Computed values

1. In3Al2PSb4 in C2, no. 5, -1.5% isotropic strain within the (001) plane: hybrid DFT (HSE06) volume 30 Å³ per atom